DFT results

When InSbSe2Te (space group No. 160) is calculated with DFT (LDA) (remark: doubtful: it includes the strain energy of another functional's geometry), the heat of formation is -0.28 eV/atom.
We ran PBE+U on GdHgRbSe3 (space group No. 63) and found that its heat of formation is -1.44 eV/atom.